First-principles data

| formula | system | functional | remark | result |
|---|---|---|---|---|
| cubic zinc-blende AlN with 4.17% of the cations substituted by Sr and 4.17% by Ti | zero pressure, one Al44Sr2Ti2N48 SQS | DFT-r2SCAN | not checked against measurements | lattice parameter a 4.427 Å |
| Zn-Ti co-doped h-BN-like AlN (16.7% Zn, 16.7% Ti of cation sites), constrained to be planar | epitaxial constraint: wurtzite-phase (0001), biaxial strain +3%, single quasirandom configuration, Al32Zn8Ti8N48 | DFT-PBEsol | not checked against measurements | lattice parameter a 3.263 Å; c 4.354 Å |
| layered Ruddlesden-Popper perovskite Sr4Hf3O10 | (001)-oriented film under -2% biaxial strain, space group P21/c, axes of the ideal Ruddlesden-Popper cell with a ≤ b | DFT (LDA) | not checked against measurements; the Ruddlesden-Popper cell can't hold tilts that may lower it | lattice parameter a 3.963 Å; b-axis length 3.963 Å; lattice constant c 29.351 Å; V/f.u. 230.46 Å^3; mean interoctahedral B–X–B bond angle 156.8 °; maximum deviation from 90° of the angles between lattice vectors 0.3 ° |
| polar o-Hf0.5Zr0.5O2 co-doped on the cation sublattice with Mg (6.25%) and W (6.25%) | zero pressure, one Hf14Zr14Mg2W2O64 SQS | DFT-PBEsol | not checked against measurements | lattice parameter a 5.234 Å; b-axis lattice constant 5.013 Å; c 5.045 Å |